Calculated properties

compound, symmetry, functional, remark, net moment [μB/atom], experiment
Fr4Sn2S5, Cmc21, r2SCAN meta-GGA, -, 0.00, -
WRuSn, F-43m, r2SCAN meta-GGA, -, 0.00, -
Y2Pt3Ge3Si2, C2, r2SCAN meta-GGA, -, 0.00, -
LuFeO3, Fddd, r2SCAN+U, -, 0.00, "LuFeO3 (orthoferrite, Pnma): saturation moment per atom 0.0108 μB (in a saturating field, weak ferromagnetic moment of canted antiferromagnet)"
KCuMnO4, P2_1/m, r2SCAN+U, the magnetic order is undecided, 0.14, -
CdCoTc2O6, R3, r2SCAN+U, -, 0.30, -
Na5FeO4, Pmmn, r2SCAN meta-GGA, -, 0.00, -
NaCd4As3, R-3m, HSE06 hybrid DFT, -, 0.00, -